DFT results

Task: estimate the r²SCAN result for RuRbO3 in Pm-3m.
Answer: formation enthalpy -1.26 eV per atom

Q: What does r²SCAN give for Sn2Pt2U in P4/nmm?
A: The formation enthalpy is -0.64 eV per atom.

Task: estimate the r²SCAN result for Mn3Bi2O8F2 in C2/m.
Answer: formation enthalpy -1.95 eV per atom

Q: What does r²SCAN give for BeTi3C in Pm-3m?
A: The formation enthalpy is -0.41 eV per atom.